GaCaO2Br (C2/m, monoclinic) by r²SCAN → average Bader volume of Ca 12.9 Å3, average Bader volume of Ga 8.2 Å3, average Bader volume of O 14.2 Å3, average Bader volume of Br 35.6 Å3
Rh6Y2Si (Fm-3m, cubic) by r²SCAN → average Bader volume of Y 13.6 Å3, average Bader volume of Rh 18.8 Å3, average Bader volume of Si 7.8 Å3
SrAu5Ge2 (Immm) by r²SCAN → average Bader volume of Sr 19.2 Å3, average Bader volume of Au 22.6 Å3, average Bader volume of Ge 16.5 Å3
Rb5Cl2F3 (C2/m, monoclinic) by r2SCAN+rVV10 → average Bader volume of Rb 27.1 Å3, average Bader volume of Cl 37.8 Å3, average Bader volume of F 19.1 Å3
BiTi6Hf (Amm2, orthorhombic) by r²SCAN → average Bader volume of Hf 23.1 Å3, average Bader volume of Ti 16.3 Å3, average Bader volume of Bi 30.8 Å3
Ba2Pd6InSn (C2/m) by r²SCAN → average Bader volume of Ba 27.7 Å3, average Bader volume of Pd 23.2 Å3, average Bader volume of In 21.9 Å3, average Bader volume of Sn 22.9 Å3
AuPd14Y (P4/mmm, tetragonal) by r²SCAN → average Bader volume of Y 12.6 Å3, average Bader volume of Pd 15.7 Å3, average Bader volume of Au 17.5 Å3
Ba2Pt3Ga5 (Ibam) by r²SCAN → average Bader volume of Ba 24.1 Å3, average Bader volume of Pt 25.8 Å3, average Bader volume of Ga 17.0 Å3
Pu2NiRbSe4 (Cmcm, orthorhombic) by r2SCAN+rVV10 → average Bader volume of Rb 26.4 Å3, average Bader volume of Ni 14.4 Å3, average Bader volume of Pu 21.5 Å3, average Bader volume of Se 32.5 Å3
monoclinic AgAsS2 by r²SCAN → average Bader volume of Ag 20.6 Å3, average Bader volume of As 18.7 Å3, average Bader volume of S 23.3 Å3
Al14GaSi (Amm2, orthorhombic) by r²SCAN → average Bader volume of Ga 18.9 Å3, average Bader volume of Al 15.2 Å3, average Bader volume of Si 22.3 Å3
RhRuY2Ge2 (Pmc2_1, orthorhombic) by r²SCAN → average Bader volume of Y 15.1 Å3, average Bader volume of Ru 21.6 Å3, average Bader volume of Rh 21.8 Å3, average Bader volume of Ge 19.3 Å3